First-principles data

Within r2SCAN, Tc2Os3C [P6_3/mmc] is found to have a volumetric mass density of 16.95 g/cm3, an energy relative to the most stable decomposition products of 233 meV/atom, a cohesion energy of 7.26 eV atom⁻¹ and an electronic density of states at the Fermi level N(E_F) of 0.74 per eV per atom.
Ba4InO [Cmcm] was studied in optB86b-vdW, where its volumetric mass density equals 5.23 g/cm3, its energy relative to the most stable decomposition products equals 57 meV/atom and its electronic density of states at the Fermi level N(E_F) equals 0.40 per eV per atom.